Computed values

rev-vdW-DF2 predicts that Mo(CO)6 adsorbed on bare Co(0001) (coverage 1.19 per nm², intact) (remark: at best metastable, as a reacted form is lower in r2SCAN+rVV10) has a shortest Mo-Co bond length between adsorbate and surface of 2.61 Å.